Computed values

When MgAg2GeSe2Te2 (C2) (constrained to the Ag2CdGeSe2Te2 lattice) is calculated with HSE, the calculated band gap is 0.98 eV. We ran r²SCAN on Ni4BaO8 (R-3m) and found that its calculated band gap is 0.00 eV. We ran r²SCANh on SrZnOTe (P63mc) (+0.75% biaxial strain in the (10-10) plane) and found that its calculated band gap is 2.93 eV. We ran r²SCAN+D3(BJ)-ATM on K2OsO2Br3Cl (Fmm2) and found that its calculated band gap is 2.07 eV. When TiNbC2 (P4/mmm) is calculated with LDA, the calculated band gap is 0.00 eV. We ran optB86b-vdW on Al6SbAs5 (Cm) (constrained to the Ga6SbAs5 lattice) (remark: doubtful: the gap is so narrow that the bands may be crossed or inverted) and found that its calculated band gap is 0.06 eV. We ran r²SCAN on AlLi2 (Cmmm) and found that its calculated band gap is 0.00 eV. We ran HSE on CuNi2Co (P4/mmm) (constrained to the CoPt2Cu lattice) and found that its calculated band gap is 0.00 eV.